Simulation summary

When monoclinic Co3PtNi2 (space group P2/m, monoclinic) is calculated with DFT-PBEsol, the minimum first-shell distance around Co is 2.400 angstrom and the first-shell Co bond distance (max.) is 2.583 angstrom.